Computed values

amorphous SiO2 with 4.1 OH per nm², reaction [C4H9O3P]H* + Hf(OtBu)4 → [C4H9O3P]Hf(OtBu)3* + tBuOH (Hf(OtBu)4 = tetrakis(tert-butoxo)hafnium) at a full inhibitor layer of butylphosphonic acid (bound by BuPO3H2 + OH* → PC4H10O3* + H2O; 3.4 per nm²), 1.45 nm² cell, gas at 10 Pa | transition-state theory on rev-vdW-DF2//r²SCAN+rVV10 (remark: not checked against measurements; from a constrained structure, not a true saddle; one patch of a glass that a learned potential made; the slab has a lower form; the top may be a constrained point on the way into the layer; with estimated vibrations) | log10 of the reaction probability per impingement at T = 250 °C -12.0
beta-trisilicon tetranitride [P63/m], v_N-Si_N, charge 0, on the N site with 3 Si at 1.73 Å and the N site with 3 Si at 1.73 to 1.74 Å, atom: N with 3 Si at 1.72 to 1.73 Å, 4.9 Å from the defect | PBEsol ΔSCF on r²SCAN geometries (remark: such values missed their lab check) | ΔE_B(N 1s) relative to the same site in the perfect lattice -0.12 eV | N 1s core-level binding energy shift relative to the average over N sites in the perfect crystal -0.03 eV
Zr(NMe2)4 adsorbed on Si(100)-(2×1), with one H on each dimer atom, not dissociated, surface concentration 0.85E14 cm-2 | r²SCAN+rVV10 | minimum non-bonding separation of adsorbate Zr from surface H 3.28 Å | largest change in Zr–N bond distance upon adsorption 0.019 Å
amorphous InGaZnO4 (cooled at 270 K/ps), In atom (bonded to 5 O; to 6 O without the defect; 2.42 Å from the defect) at an O vacancy (charge 0; the missing O was bonded to 2 In and 1 Zn; nearest metals Zn at 1.7 Å, In at 1.9 Å, In at 2.4 Å, Zn at 2.9 Å and Zn at 3.1 Å) | LAK on r²SCAN geometries (remark: such values missed their lab check, which had only other elements; a learned potential made the glass; the sign means little, as η is near 1) | ¹¹⁵In NQCC (C_Q) -119 MHz
AlF2I(a) → AlFI(a) + F(a) on NiAl(110)-Al/Ni | optB88-vdW//rev-vdW-DF2 (remark: this method puts whole depositions too far uphill; a bond is so stretched that an adsorbate may be little more than its pieces) | reaction energy E_rxn, non-interacting separate adsorbates 0.68 eV
F–Zn pair (neutral atoms, isolated), lowest-energy state found, classical scattering from the repulsive branch, F incident on Zn at rest, as a function of laboratory energy | scalar-relativistic r²SCAN (remark: not checked against measurements) | nuclear stopping cross-section ε_n at an incident energy of 129 eV 110 eV Å² | nuclear stopping cross-section ε_n at an incident energy of 387 eV 189 eV Å² | nuclear stopping cross-section ε_n at an incident energy of 1291 eV 299 eV Å² | nuclear stopping cross-section ε_n at an incident energy of 3872 eV 413 eV Å²
reaction Ir(PF3)(g) + e⁻ → Ir⁺(g) + PF3⁻(g) + e⁻ | r²SCAN-D4//ωB97X-D3(BJ) (remark: not checked against measurements; a ground state's spin is unsure) | thermochemical threshold at 0 K 11.84 eV
Pt/Pt(111), single adatom at a B-type step | transition-state theory on r²SCAN+rVV10 with PBEsol's prefactor (remark: this method missed its lab check on barriers; the slab's magnetism may be an artefact) | adatom jump rate per path on the terrace at 25 °C 8e+06 s⁻¹ | adatom jump rate per path on the terrace at 100 °C 9.6e+07 s⁻¹ | adatom jump rate per path on the terrace at 250 °C 1.6e+09 s⁻¹ | adatom jump rate per path on the terrace at 400 °C 7.8e+09 s⁻¹
hexagonal niobium(III) nitride [P-6m2], Si diffusing by the vacancy mechanism, replacing nitrogen, with a nitrogen-site vacancy as its partner | RPBE on r²SCAN geometries (remark: the same calculation in r2SCAN missed its lab check) | E_a for diffusion at constant c_v 2.94 eV
free-standing HfO2 slab (parent phase: tetragonal P42/nmc, orientation: (112), cation layers: 8), hkl in the 3.6 × 3.6 × 5.2 Å cell setting, 1 HCl/36 Å² adsorbed on each face | one-shot HSE06 on r²SCAN+rVV10 orbitals and geometries (remark: not checked against measurements) | ΔE_bulk of the parent phase relative to the m-phase (P21/c) 155.5 meV per cation
interstitial H in a non-crystalline In-Ga-Zn mixed oxide (In:Ga:Zn = 5:1:6 by moles of metal), averaged over sites, Fermi level at E_C, chemical potential from ½H2 | HISS (remark: a learned potential made the glass; not checked against measurements; some of its traps are shallow in r2SCAN, and may ionise in a larger cell) | E^f (q = -1) 0.45 eV
single N-for-Nb substitution 1.2 Å under the terminating Si plane of NbSi2(10-12), N displaced from the lattice site after relaxation | BEEF-vdW on rescaled rev-vdW-DF2 geometries (remark: the same calculation in rev-vdW-DF2 missed its lab check on pure metals) | ΔE_sub (N from NH3(g) − 3/2 H2(g), Nb to Nb(s)) 3.32 eV | segregation energy relative to the equivalent site 4.1 Å below the surface (negative if this site is favored) -1.96 eV